Simulation summary

## monoclinic TlGaPBi (Cc)
r²SCAN results
mean distance d<sub>avg</sub> of the 2 nearest atoms from the Tl site: 2.662 Å

## monoclinic Cu<sub>3</sub>TlO<sub>2</sub> (P2)
r²SCAN results
mean distance d<sub>avg</sub> of the 2 nearest atoms from the Tl site: 2.694 Å